First-principles data

Crystal, Symmetry, Case, Theory, Remark, Step dipole per period along the edge (positive values lower the work function) [D]
RuAl, "Pm-3m, #221", "[001] step on the (110) surface, unreconstructed monolayer-high step on vicinal (210) with 6.3 Å wide terraces, second most favorable edge termination in PBEsol at the midpoint of the chemical potential range, 8-fold Ru as its least coordinated atom, Al-deficient by 0.5 atoms per step repeat compared with bulk plus terraces", GGA-PBEsol, such dipoles came out smaller than the few measured ones, 0.151
Cu, "Fm-3m, #225", "close-packed A-step edge (square microfacet) on the (111) face, one atomic layer in height, derived from (112) without reconstruction, steps separated by terraces of width 5.8 Å", RPBE on rescaled PBEsol geometries, such dipoles came out smaller than the few measured ones, 0.105
CoSi2, -, "open step along [11-2] on the (111) surface, fluorite structure, unreconstructed, terrace ending in a whole Si-Co-Si layer, one layer high, from the vicinal (375) surface with terraces 9.4 Å wide, third lowest-energy edge termination in PBEsol at midway chemical potentials, whose least coordinated atom is Co with 4 neighbours, with 1 fewer Si atom per period than the crystal and its terraces would have", LDA on rescaled PBEsol geometries, such dipoles came out smaller than the few measured ones, 0.667
NiSi2, -, "close-packed A-step edge (square microfacet) on the (111) face, fluorite structure, unreconstructed, Si-Ni-Si trilayer-terminated terraces, single-layer step, vicinal (113) surface, terrace width 5.5 Å, most stable edge termination in PBEsol at mid-range chemical potentials, lowest-coordinated atom 5-fold Si, stoichiometric", LDA on rescaled PBEsol geometries, such dipoles came out smaller than the few measured ones, -0.273
Ir, Fm-3m, "B step (close-packed, with a triangular microfacet) on the (111) surface, unreconstructed, one layer high, from the vicinal (221) surface with terraces 7.8 Å wide", GGA-PBEsol, such dipoles came out smaller than the few measured ones, 0.210
NiAl, "Pm-3m, #221", "step along [011] on the Al-terminated (100) surface, vicinal (5 -1 1), 10.1 Å terraces, step height one layer, no reconstruction, lowest-energy PBEsol edge termination at mid-range μ, minimum edge CN = 7 on Al, Al deficit of 1 per period vs. bulk plus terraces", GGA-PBEsol, such dipoles came out smaller than the few measured ones, -0.163
TiN, Fm-3m, "step along [010] on the (100) surface, unreconstructed, one layer high, from the vicinal (601) surface with terraces 12.6 Å wide", LDA on rescaled PBEsol geometries, "rough, as it depends on the slab's thickness; such dipoles came out smaller than the few measured ones", 0.005
Ru, "P63/mmc, #194", "[0001] step on the (10-10) surface, monolayer-high step on the unreconstructed (2-1-10) vicinal surface, 4.0 Å wide terraces with closely spaced top two planes, edge termination second lowest in PBEsol energy, with 5-fold coordinated Ru as its least coordinated atom", r2SCAN+rVV10 on rescaled PBEsol geometries, such dipoles came out smaller than the few measured ones, 0.344